Computed values

formula  symmetry  case  experiment  functional  remark  result
elpasolite K2LiAlH6  -  under biaxial strain of +1.6% in the (001) plane, other dimensions fixed  -  r²SCAN+D3(BJ)-ATM  -  static dielectric constant κ 9.2
ZnPb2SnTe4  P2/m  -  -  DFT-PBEsol  -  θD from the mean sound velocity 176.0 K
Au4Ag  I4/mmm  -  -  r²SCAN+D4+SOC  -  V/N 17.1 Å3/atom
MgSiF6  Fm-3m  -  -  DFT-PBEsol  -  Voigt-Reuss-Hill Poisson ratio ν_VRH 0.269; polycrystalline longitudinal elastic wave velocity vl 7.402 km/s; shear sound speed (polycrystalline) 4.161 km/s; θD from the mean sound velocity 595.5 K
chalcopyrite CuAlTe2  -  -  band gap 2.06 eV (approximate)  HISS  -  calculated Eg (direct) 2.616 eV
Ra2YMoO6  Fm-3m  (001) biaxial strain, ε = -1.5%  -  GAM  -  density of states N(E) averaged over approximately EF ± 0.2 eV 0.442 states/eV per atom; energy difference ΔE with respect to the unstrained lattice 6.446 meV atom⁻¹; average in-plane stress (σxx + σyy)/2 (tensile > 0) -4.116 GPa
MgCdVO4  Cm  -  -  DFT-HSE06  -  formation energy from the elements -2.12 eV/atom
PdPtSb  F-43m  -  -  PET-MAD-S 1.6 (machine-learned potential)  -  V/N 19.8 Å3/atom
MgSnPSb  I2_12_12_1  -  -  DFT-r2SCAN  without LO-TO splitting  ω_max(Γ) 324 cm-1
Ti4Fe  I4/m  (001) biaxial strain, ε = +1.6%  -  DFT-PBEsol  -  V/N 15.1 Å3/atom
SrLaZnNbO6  P1  -  -  DFT-PBEsol  -  static dielectric constant κ 55.3
Pb2Sn2HgS5  Cm  under biaxial strain of +1.5% in the (010) plane, other dimensions fixed  -  DFT-HSE06  without LO-TO splitting  ω_max(Γ) 341 cm-1